Computed values

crystal  case  theory  remark  result
TiN(111) with a full layer of O in place of the next N layer, with adsorbed OH  1.08 intact molecules per nm²  rev-vdW-DF2  not checked against measurements; an idealized termination; a bond of the surface opens  electronic adsorption energy ΔE_ads, exothermic negative -3.87 eV
NH2 adsorbed on β-Si3N4(0001) with 6.0 NH2 and 6.0 NH per nm²  0.67 intact molecules per nm²  RPBE-D3//r2SCAN+rVV10  not checked against measurements  electronic adsorption energy ΔE_ads, exothermic negative -0.36 eV
CoCp(CO)2 adsorbed on bare Cu(111)  1.14 intact molecules per nm²  r2SCAN+rVV10  this method missed its lab check  electronic adsorption energy ΔE_ads, exothermic negative -1.34 eV
MoO2I2 on Mo(110)  -  rev-vdW-DF2  this method missed its lab check  adsorbate binding energy (negative = attractive) -6.28 eV; ΔEf [Mo(s), HI(g), H2O(g), H2(g) reference] -6.85 eV
SiH4 adsorbed on GaN(0001), with OH on three in four of the top Ga atoms and H2O on the rest  coverage 0.95 per nm², intact  ωB97M-V//r2SCAN+rVV10  not checked against measurements; the slab has an unscreened polarization field; the surface is metastable, as it has a lower form; at best metastable, as a reacted form is lower in r2SCAN+rVV10  electronic adsorption energy ΔE_ads, exothermic negative -0.23 eV
CH3OH adsorbed on the nitrogen-terminated (10-11) face of epsilon-phase TaN  -  r2SCAN+rVV10//rev-vdW-DF2  the same calculation in rev-vdW-DF2 missed its lab check  adsorbate binding energy (negative = attractive) -1.66 eV; formation energy relative to CH4(g), H2O(g) and H2(g) -0.38 eV
phenol adsorbed on amorphous SiO2 with 4.1 OH per nm²  0.69 intact molecules per nm²  r2SCAN+rVV10  this method missed its lab check; one small patch, and a learned potential made the glass; the surface is metastable, as it has a lower form  electronic adsorption energy ΔE_ads, exothermic negative -1.12 eV
hydroxylated monoclinic HfO2(-111) with 2.3 terminal OH, 2.3 bridging OH and 2.3 H2O per nm², with CH4 adsorbed  0.76 intact molecules per nm²  rev-vdW-DF2//r2SCAN+rVV10  not checked against measurements  electronic adsorption energy ΔE_ads, exothermic negative -0.17 eV
HfCl4 adsorbed on bare IrO2(110)  coverage 0.83 per nm², intact  r2SCAN+rVV10  this method missed its lab check; partly dissociated, with a bond stretched by over 18%; the thin slab distorts; at best metastable, as a reacted form is lower in r2SCAN+rVV10  electronic adsorption energy ΔE_ads, exothermic negative -4.52 eV
AlCl3 on 1 ML H-capped Si(110) (one H atop each top Si)  0.80 intact molecules per nm²  r2SCAN+rVV10  not checked against measurements; counts from the monomer, though the vapour can be largely dimers  electronic adsorption energy ΔE_ads, exothermic negative -0.66 eV
AlEt3 adsorbed on Si0.5Ge0.5(100), with OH on each dimer's Si and H on its Ge, on alternate sides of the row  0.82 intact molecules per nm²  ωB97M-V//r2SCAN+rVV10  not checked against measurements; one random arrangement of the alloy; counts from the monomer, though the vapour can be largely dimers; at best metastable, as a reacted form is lower in r2SCAN+rVV10  electronic adsorption energy ΔE_ads, exothermic negative -1.56 eV
CF adsorbed on the clean Si-Co-Si-terminated CoSi2(111) surface  0.91 intact molecules per nm²  rev-vdW-DF2  not checked against measurements; at best metastable, as a reacted form is lower in r2SCAN+rVV10; a bond of the surface opens  electronic adsorption energy ΔE_ads, exothermic negative -4.18 eV
H2O2 adsorbed on Ir(111)-(2×2)-O with 0.25 ML O in fcc hollows  0.98 intact molecules per nm²  r2SCAN+rVV10  not checked against measurements; at best metastable, as a reacted form is lower in r2SCAN+rVV10  electronic adsorption energy ΔE_ads, exothermic negative -1.01 eV
CH3CH(CH3)NH2 adsorbed on Ni/Si-terminated NiSi(010) (axes b < a < c)  -  RPBE//rev-vdW-DF2  the same calculation in rev-vdW-DF2 missed its lab check  adsorbate binding energy (negative = attractive) -0.67 eV; formation energy relative to CH4(g), NH3(g) and H2(g) 1.90 eV
CH3F adsorbed on the (10-12) facet of TaSi2 with Si as the terminating layer  -  r2SCAN+rVV10//rev-vdW-DF2  the same calculation in rev-vdW-DF2 missed its lab check  adsorbate binding energy (negative = attractive) -0.23 eV; formation energy relative to CH4(g), HF(g) and H2(g) 0.97 eV
HfCl4 on the fluorinated rutile SnO2(110) surface carrying 4.7 terminal and 4.7 bridging F atoms per nm²  0.78 intact molecules per nm²  ωB97M-V//r2SCAN+rVV10  not checked against measurements; partly dissociated, with a bond stretched by over 18%; depends on the slab's thickness; a bond of the surface opens  electronic adsorption energy ΔE_ads, exothermic negative -1.50 eV
SiClF3 adsorbed on Ni-terminated δ-Ni2Si(100) (axes b < a < c)  -  RPBE//rev-vdW-DF2  the same calculation in rev-vdW-DF2 missed its lab check  adsorbate binding energy (negative = attractive) 0.12 eV; ΔEf [HF(g)/SiH4(g)/HCl(g)/H2(g) reference] -4.04 eV
SF6 adsorbed on hydroxylated hexagonal La2O3(0001), with 10.0 OH per nm²  coverage 0.83 per nm², intact  r2SCAN+rVV10  not checked against measurements; one of several forms of this termination; the surface is metastable, as it has a lower form; at best metastable, as a reacted form is lower in r2SCAN+rVV10  electronic adsorption energy ΔE_ads, exothermic negative -0.38 eV
adsorbed HCN on the Si-terminated (011) facet of IrSi (axes chosen so that b < a < c)  -  RPBE//rev-vdW-DF2  the same calculation in rev-vdW-DF2 missed its lab check  adsorbate binding energy (negative = attractive) -0.68 eV; formation energy relative to CH4(g), NH3(g) and H2(g) 2.52 eV
GeH4 on fluorinated monoclinic ZrO2(-111) with 18.0 F/nm²  0.75 intact molecules per nm²  ωB97M-V//r2SCAN+rVV10  not checked against measurements; the surface is metastable, as it has a lower form  electronic adsorption energy ΔE_ads, exothermic negative -0.34 eV
HNEtMe adsorbed on fluorinated α-Al2O3(0001), with 15.3 bridging F per nm²  0.73 intact molecules per nm²  r2SCAN+rVV10  not checked against measurements  electronic adsorption energy ΔE_ads, exothermic negative -0.39 eV
SiClF3 adsorbed on the (110) facet of Mo3Si with Si as the terminating layer  -  RPBE//rev-vdW-DF2  the same calculation in rev-vdW-DF2 missed its lab check  adsorbate binding energy (negative = attractive) 0.14 eV; ΔEf [HF(g)/SiH4(g)/HCl(g)/H2(g) reference] -4.02 eV
cyclo[C(CHCH3)CHCHCHCH] adsorbed on Al-terminated RuAl(100) precovered with 7.4 Al per nm²  1.07 nm² cell  RPBE//rev-vdW-DF2  the same calculation in rev-vdW-DF2 missed its lab check on clean surfaces; an adsorbed state may be short-lived  adsorbate binding energy (negative = attractive) -0.55 eV; ΔΔE_ads vs. clean surface (positive = weaker binding) 0.85 eV
C2H6 on Pt(111)  -  r2SCAN+rVV10//rev-vdW-DF2  the same calculation in rev-vdW-DF2 missed its lab check  adsorbate binding energy (negative = attractive) -0.39 eV; energy of formation from CH4(g) and H2(g) 0.42 eV